CaLa2Se4 in Cmcm was studied in r2SCAN+rVV10, where its mean Bader basin volume (Ca) equals 15.3 Å³, its mean Bader basin volume (La) equals 22.0 Å³ and its mean Bader basin volume (Se) equals 37.8 Å³.